Benchmark for cubic Laves phase NbBe2

Density. Calculations give 5.31 g/cm³ with r2SCAN+rVV10, 5.29 g/cm³ with PBE and 5.29 g/cm³ with r2SCAN. In the lab it is 5.279 g/cm³ (X-ray density).

Band gap. Calculations give 0.00 eV with r2SCAN+rVV10, 0.00 eV with PBE and 0.00 eV with r2SCAN. Measurements give 0 eV (cubic, a metal, no gap).

Formation energy. Calculations give -0.208 eV/atom with r2SCAN+rVV10, -0.214 eV/atom with r2SCAN and -0.186 eV/atom with PBE. Experiment gives -61.09 kJ/mol, or -0.2111 eV/atom (formation enthalpy, 298.15 K) and -14.6 kcal/mol, or -0.211 eV/atom (formation enthalpy, 298 K).

Superconducting temperature. Calculations give 0 K with isotropic Eliashberg theory in PBEsol and 0.1 K with anisotropic Eliashberg theory in PBEsol. Measurements give 2.15 K (cubic).